First-principles data

Formula & Symmetry & Case & Functional & Result \\
\hline
Cs$_4$Ti$_3$S$_{14}$ & C2/c & niobium substitutional on titanium (8-fold site), substituted fraction x = 1/6 & TPSSh & calculated max. energy gap near E$_F$ 1.158 eV; calculated ε(lowest unoccupied) − ε(highest occupied) 0.920 eV; total spin moment m$_s$ of the cell 1 μ_B; maximum site-projected spin moment 0.597 μ_B \\
Sc$_4$SiGe$_3$O$_{14}$ & R-3m & - & r2SCAN & formation energy -2.96 eV per atom \\